Computed values

With Boltzmann equation in the hybrid HSE06, we obtain for fayalite (Fe2SiO4) (temperature: 300) a mean width of the phonons, as a share of their frequency, in HSE06 at 300 K of 3.2 % and a share of the lattice thermal conductivity that is tunnelling between modes in HSE06 at 300 K of 15 %. With r2SCAN, we obtain for Co7Pt in P-6m2 a largest atomic moment of 2.00 μB, a magnetisation of 1.69 T, a size of the spin polarisation at Fermi level of 64 % and a lead of parallel spins over the best other order of 149 meV per magnetic atom. With r2SCAN, we obtain for Ti4RuOs3 in R-3m a density of 12.29 g/cm³, an energy above competing phases of 1 meV/atom, a cohesive energy of 6.99 eV/atom and a states at Fermi level of 0.18 per eV per atom. Calculations on K3Tc4O12 in P4/mmm with r²SCAN+rVV10 yield a volume of 11.9 Å³/atom.